Calculated properties

At the r²SCAN+rVV10 level, the band of the O-H stretch of weakly hydrogen-bonded OH bonded to Si (2 modes per cell) at the reacting site before the step O-H* + HfCp(NMe2)3 → O-Hf(C5H5)(NMe2)2* + HNMe2 on alpha-cristobalite SiO2 (101) surface carrying 4.9 × 10¹⁴ single silanols/cm² (simulation cell of 1.6 nm²) (remark: not checked against measurements) shows an infrared band strength per cell for out-of-plane polarisation of 36 km/mol. According to r²SCAN+rVV10 with PBEsol's Born charges and ε∞, Ga-doped rutile TiO2 with 1 Ga replacing Ti and 1 interstitial Li per 8 formula units (lowest arrangement found, stress-free, space group P-1, the ideal rutile cell's axes a ≤ b, single domain at 0 K and fixed strain) (remark: this method missed its lab check; a very soft mode makes the permittivity uncertain along one axis; functionals disagree over twofold along one direction; undoped rutile TiO2 comes out much too soft) has a Tr(ε_static)/3 of 162, a static relative permittivity along the a axis of 173, a b-axis static k value of 196 and a c-axis static κ of 117. At the CCSD(T)//ωB97X-D3(BJ) level, gaseous MoF3Cl (name: chlorotrifluoromolybdenum) (remark: not checked against measurements) shows an adiabatic ionisation energy of 9.32 eV, an EA (vertical) of 1.13 eV, an EA (adiabatic) of 2.57 eV and a vertical electron detachment energy of the anion of 3.98 eV. At the PBE0-D3(BJ) level, the gas-phase reaction WF5(OSiMe3) → WF5 + OSiMe3 (remark: not checked against measurements) shows a bond dissociation enthalpy at 298 K of 443.5 kJ/mol and an entropy change of the reaction at 298 K and 1 bar of 191 J/(mol K).